crystal; space group; theory; remark; heat of formation [eV/atom]; expt.
SrGeF₆; No. 225; r2SCAN-L; -; -3.1; -
stannite ZnCu₂SiTe₄; -; PBEsol; -; -0.1; -
Pt₅NiRh₄; No. 156; r2SCAN+rVV10; doubtful: it includes the strain energy of another functional's geometry; 0.0; -
Sn₂Ir₂La; No. 139; SevenNet-l3i5 (machine-learned potential); doubtful: it relaxed to a cell whose proportions differ from the given one's by over 8%; -0.5; -
AlScSrSe₄; No. 125; MACE-MPA-0 (machine-learned potential); -; -1.5; -
CaP₂S₄; No. 87; mBEEF; doubtful: it includes the strain energy of another functional's geometry; -0.2; -
HfZrSnTe6; P3m1; rev-vdW-DF2; -; -0.6; -
Sc₅YSiSe₃S₂; No. 8; WC; doubtful: it includes the strain energy of another functional's geometry; -1.7; -
Sc₂LuYO₆; No. 164; HSE06; -; -3.7; -
TaRuCoCu; Pmmm; SOGGA; -; -0.1; -
GaAl2BN4; P2/m; PBEsol; -; -0.5; -
MoWFe₂S₈; No. 44; r2SCAN+D3(BJ); doubtful; -0.7; -
AlCr₆P; No. 200; MS1; -; 0.0; -
Hf3Zr3RhSb2; P-62m; HSE06; doubtful: it includes the strain energy of another functional's geometry; -0.8; -
Mg₄SeSTe₂; No. 40; LDA; doubtful: it includes the strain energy of another functional's geometry; -1.1; -
LaMo2Si2C; P4/mmm; RPA@r2SCAN; -; -0.5; -
Cr₃TiC₂N₂; No. 12; r2SCAN+rVV10; doubtful: it includes the strain energy of another functional's geometry; -0.5; -
SnAg₄; No. 12; rSCAN; doubtful: it includes the strain energy of another functional's geometry; 0.0; -
Ge5SnSe4Te2; Pmm2; r2SCAN; -; 0.1; -
Ni₄CoFe; No. 12; MACE-MPA-0 (machine-learned potential); -; 0.0; -
ZrO₂; No. 60; HSE06; -; -3.6; ZrO2 (monoclinic, P21/c): formation enthalpy = -1080 kJ/mol (298 K)
Mn₂Mg₂S₃Se; No. 160; r2SCAN; not the ground state; -1.3; -
W₇Ta; No. 65; PET-MAD-S 1.6 (machine-learned potential); -; 0.0; -
Co2FePd; P4/nmm; PBEsol; -; 0.0; -
Hf5AgIn4; P4/mmm; r2SCAN; -; -0.2; -
InMg₄Se₅; No. 139; PET-OMAD-S (machine-learned potential); -; -1.1; -
Be₄KAs₂P; No. 12; HSE06; -; -0.3; -
RhCoHgAl; F-43m; RPA@r2SCAN; doubtful: it includes the strain energy of another functional's geometry; -0.1; -
Ni₇Rh₂; No. 69; r2SCAN; -; 0.0; -
Ir₂MgC₆; No. 65; PBEsol; -; 2.0; -
Sb₃S₄; No. 166; r2SCAN+D4; doubtful: it includes the strain energy of another functional's geometry; -0.2; -
ZnCdSSe; No. 10; PBEsol; -; -0.4; -